Calculated properties

Compound & Functional & Volume change on adding the dopant [Å³] & Energy change remaining after removal of the dopant [eV] & Magnitude of the volume change remaining once the dopant is removed [Å³] \\
\hline
Se-doped a-Ti0.50(Si,Ge)0.50/Si0.5Ge0.5 contact (wide-cell sample 4, dopant on Ge site 5 in plane 4, with 2 Ge and 2 Si neighbors) & r2SCAN meta-GGA & 7.87 & -0.00030 & 0.091 \\
substitutional Ga on Si site 7 (4 Ti, 2 Ge and 2 Si neighbors) in the amorphous Ti0.33(Si,Ge)0.67 contact layer on Si0.5Ge0.5 (sample 4) & r2SCAN meta-GGA & 2.05 & 0.00089 & 0.0045 \\